Computed values

BaAg2HfSe4 (I222) / DFT (r2SCAN) / formation energy from the elements -1.2 eV per atom
Sc6GeS5 (C2/m) / MS0 (remark: doubtful: it includes the strain energy of another functional's geometry) / formation energy from the elements -1.8 eV per atom
ordered In₀.₅Ga₀.₅Se (Pmma), 2D sheet, 1 monolayer / r2SCAN+D3(BJ) / formation energy from the elements -0.6 eV per atom
ordered Mg₀.₅Zn₀.₅S (Cm) / SevenNet-0 (machine-learned potential) / formation energy from the elements -1.1 eV per atom